Simulation summary

crystal	symmetry	theory	result
AuGa3Hf4	Pmm2	r²SCAN	ΔHf -0.5 eV per atom
Hg2I4Rb2Sn	I4/mmm	r²SCAN+rVV10	reflectivity at 450 nm 23 %; reflectivity at 550 nm 28 %; reflectivity at 633 nm 27 %; reflectivity at 650 nm 26 %
CrCuIrO6	Cc	r²SCAN+U	maximum sphere-projected spin moment 1.66 μ_B; average spin splitting in the highest 1 eV of occupied states 0.031 eV; avg. spin splitting (CBM to CBM + 1 eV) 0.036 eV; energy difference E_non-AM − EAM between the most stable non-altermagnetic and altermagnetic orders -10 meV per magnetic atom
BaRh2BiSb	P21/m	r²SCAN	Bi 6p electron count per atom (filled states) 3.4; DOS-weighted average of E − EF over occupied Bi 6p states -3.16 eV; Sb 5s electron count per atom (filled states) 1.6; DOS-weighted average of E − EF over occupied Sb 5s states -9.90 eV; Sb 5p electron count per atom (filled states) 3.6; DOS-weighted average of E − EF over occupied Sb 5p states -3.51 eV
B4Ru4U	I41/acd	r²SCAN	U 6d electron count per atom (filled states) 2.6; DOS-weighted average of E − EF over occupied U 6d states -3.90 eV; U 5f electron count per atom (filled states) 2.8; DOS-weighted average of E − EF over occupied U 5f states -1.21 eV; Ru 4d electron count per atom (filled states) 7.1; DOS-weighted average of E − EF over occupied Ru 4d states -3.42 eV
Ag2DySe4Tm	Cmm2	r²SCAN	splitting of the top two valence bands 0.40 eV
LaRh3	R-3m	r²SCAN	unscreened free-electron (Drude) plasma energy 3.64 eV; smallest eigenvalue of the unscreened plasma frequency tensor 3.15 eV; lowest bulk plasmon energy 10.43 eV; plasmonic figure of merit −ε′/ε″ at 633 nm 0.34; solar absorptance of an opaque sample 35 %; T_vis of a 10 nm film 18 %
Br5MnNaTl2	Cmc21	r²SCAN+U+rVV10	theoretical VBM–CBM gap 2.9 eV
La3Rh2Ge7	Cmmm	r²SCAN	Drude plasma energy ħΩ_p 3.72 eV; rms band velocity at the Fermi level 4.75 ×10⁵ m/s; λ × ρ0 18.1 ×10⁻¹⁶ Ω m²; ωp,min 2.42 eV; maximum plasma energy ħω_p 4.44 eV; best-axis ρλ 13.0 ×10⁻¹⁶ Ω m²
LaO2Rb	P63/mmc	r²SCAN	effective mass of electrons 0.82 m₀
Ca2HoO6Ta	P21/c	r²SCAN	magnitude of the Ta quadrupole coupling constant 484 MHz; highest Ta NQR frequency 93.1 MHz
CrScSi	Pnma	r²SCAN	mean Bader atomic volume of scandium 11.5 Å3; mean Bader atomic volume of chromium 14.7 Å3; mean Bader atomic volume of silicon 24.9 Å3
ZrPd12Al3	P4/mmm	r²SCAN	reflectivity at 450 nm 60 %; reflectivity at 550 nm 65 %; reflectivity at 633 nm 62 %; reflectivity at 650 nm 61 %
BaCoTeO5	C2/c	HSE06	theoretical VBM–CBM gap 2.8 eV
AsB5Ni12	Immm	r²SCAN	density of states at the Fermi level 0.52 per eV per atom
Mn5NbO24P6	P1	r²SCAN+U	mean Bader atomic volume of manganese 9.5 Å3; mean Bader atomic volume of niobium 8.9 Å3; mean Bader atomic volume of phosphorus 2.8 Å3; mean Bader atomic volume of oxygen 15.5 Å3